Computed values

Within DFT (LDA), sodium gold selenide (NaAuSe) (P6_3/mmc) is found to have a formation energy of -0.53 eV per atom.